Computed values

1. Al5AsGaSb5 (No. 25): LAK (remark: doubtful: it includes the strain energy of another functional's geometry) energy of mixing from GaAl5As6 and GaAl5Sb6 in the Pmm2 structure 15.07 meV/atom